DFT results

the Y-Hg compound YHg [Pm$\bar{3}$m, cubic] (r²SCAN geometry) was studied in PBEsol, where its Fermi velocity averaged over the Fermi surface equals 4.97 ×10⁵ m/s.

Within PBEsol, Y3Ge5 [Fdd2] (r2SCAN structure, axes a < c < b) is found to have a Fermi velocity averaged over the Fermi surface of 4.19 ×10⁵ m/s.

FeB-type PtY [Pnma, orthorhombic] (r2SCAN-relaxed structure, b < c < a) was studied in r2SCAN with spin–orbit coupling, where its Fermi velocity averaged over the Fermi surface equals 4.30 ×10⁵ m/s.

Within LAK, antiperovskite CLa$_3$Pb (r²SCAN geometry) is found to have a Fermi velocity averaged over the Fermi surface of 4.49 ×10⁵ m/s.